Simulation summary

At the r²SCAN+U+rVV10 level, CrIrI6 in C2 shows a magnetic polarization J of 0.13 T.
At the r²SCAN level, Na3Mn2CrSe6 in C2/m shows a magnetic polarization J of 0.50 T and a spin polarisation P(E_F) of 100 %.
According to r²SCAN, Ba8Au2Zn in P1 has a magnetic polarization J of 0.007 T and a spin polarisation P(E_F) of -4 %.
According to r²SCAN+U, Fe3Ti(PO4)6 in R3 has a magnetic polarization J of 0.50 T and a spin polarisation P(E_F) of -100 %.
According to r²SCAN, Eu2CuN2 in I4/mmm has a magnetic polarization J of 1.88 T and a spin polarisation P(E_F) of 99 %.
According to r²SCAN, Fe2Co in C2/m has a magnetic polarization J of 2.48 T and a spin polarisation P(E_F) of -24 %. In the lab, Fe2Co (phase not stated) shows a saturation magnetisation of 2.43 T (298 K, saturation induction, approximate composition).
According to r²SCAN, Ba2MgGa in Cmcm has a magnetic polarization J of 0.040 T and a spin polarisation P(E_F) of 21 %.
According to r²SCAN+rVV10, CsTlNbBr6 in C2/c has a magnetic polarization J of 0.035 T.
At the r²SCAN level, BaPtSbO6 in P312 shows a magnetic polarization J of 0.083 T and a spin polarisation P(E_F) of -98 %.
According to r²SCAN+U, RaPuO4 in Pbcm has a magnetic polarization J of 0.23 T.
At the r²SCAN level, NaPdNp2Se4 in Cmcm shows a magnetic polarization J of 0.41 T and a spin polarisation P(E_F) of 58 %.
According to r²SCAN, Sr2Ca3 in Ibam has a magnetic polarization J of 0.028 T and a spin polarisation P(E_F) of 20 %.